First-principles data

According to HSE06, Cl2S2Ta [P-1] has a calculated E_g (direct) of 2.57 eV.
According to r2SCAN, Ba2Sr4Al3Sb3O18 [I4/mmm] has a total magnetic moment per atom of 0.00 μB per atom.
According to RPBE, the (100) surface of Sc2CoNi2Si [C2/m] has a RPBE adsorption energy of N of -1.25 eV.
According to HSE06, chalcopyrite AlAs2In [I-42d] has a calculated energy band gap of 1.58 eV.
According to r2SCAN, Ge16Hf7NiO48 [P2] has a density of 5.45 g/cc, a decomposition energy (negative if stable) of 99 meV per atom and a cohesive energy E_c of 5.69 eV atom⁻¹.
According to HSE06 with spin-orbit coupling, Cu2MgSiTe4 [I-4] has a calculated energy band gap of 1.16 eV.
According to r2SCAN+rVV10, CuGaGe2P4 [Pc] has a density of 4.36 g/cc, a decomposition energy (negative if stable) of 13 meV per atom and a cohesive energy E_c of 3.92 eV atom⁻¹.
At the r2SCAN level, AlN6Pa2Ta (11-2) [P21/c] shows a surface energy of 1.55 J m⁻².